Computed values

orthorhombic BaPbTi2O6 (Amm2) (+1.5% equibiaxial strain in (001), other strain components zero) was studied in PBEsol, where its mean electron mass equals 0.83 m_e.

B2 CoFe (Pm-3m) was studied in PBE, where its net moment equals 2.25 μB/atom. Experimentally, it has a saturation moment per atom of 2.4 μB (nearly complete atomic order).

rhombohedral ordered Sn0.5Si0.5O2 (R-3m) was studied in WC, where its calculated band gap equals 1.68 eV.

orthorhombic ordered Sn0.25Si0.75O2 (Cmmm) (+2% equibiaxial strain in (001), other strain components zero) was studied in PBE, where its mean electron mass equals 0.31 m_e.

W2GeSi3 (Pm) (+3% uniaxial strain along [001]) was studied in r²SCAN, where its calculated band gap equals 0.00 eV.

Within PBE, an ultrathin sheet of thallium(I) bromide (+3.2% in-plane biaxial strain) is found to have an energy relative to the unstrained cell of 8.139 meV/atom and a mean in-plane stress, positive in tension of 0.678 N/m.

Within PET-OMAD-S (machine-learned potential), cubic InC (Fm-3m) (fixed InN cell) is found to have a longitudinal speed of sound in a polycrystal of 6.304 km/s, a transverse speed of sound in a polycrystal of 3.502 km/s and an elastic Debye temperature of 499.3 K.

tetragonal ordered Ta0.8Nb0.2C (I4/mmm) (+3.6% shear deformation between [001] and [110]) was studied in PET-OMat-S (machine-learned potential), where its energy relative to the unstrained cell equals 6.210 meV/atom and its shear stress equals 5.025 GPa.

Within PBEsol, orthorhombic NbHfP (Pnma) is found to have a density of states within about 0.4 eV of the Fermi level of 0.542 states/eV per atom.

Within PBE, tetragonal hafnia (P4_2/nmc) (uniaxial ε_[100] = +3%, ε_⊥ = 0) is found to have a mean distance to the nearest neighbour of 2.078 Å, a shortest distance from Hf to its first shell of neighbours of 2.068 Å and a longest distance from Hf to its first shell of neighbours of 2.098 Å.

Within GFN1-xTB (tight binding), GeSi5 (P3m1) (at 4 GPa) is found to have a calculated band gap of 0.34 eV.

hexagonal boron nitride was studied in LDA, where its mean electron mass equals 0.50 m_e.

Within MACE-MPA-0 (machine-learned potential), fluorite-type PtSn2 is found to have a bulk modulus of 84 GPa.

TiNiGe (F-43m) (on the lattice of TiNiSn) was studied in SevenNet-0+D3(BJ) (machine-learned potential), where its longitudinal speed of sound in a polycrystal equals 4.544 km/s, its transverse speed of sound in a polycrystal equals 2.374 km/s and its elastic Debye temperature equals 308.3 K.

orthorhombic SrCd2S3 (Cmmm) was studied in PET-MAD-S 1.6 (machine-learned potential), where its volume equals 25.8 Å³/atom.

rhombohedral Pb3Ge7 (R3m) (fixed Sn3Ge7 cell) was studied in rev-vdW-DF2, where its density of states within about 0.2 eV of the Fermi level equals 0.147 states/eV per atom.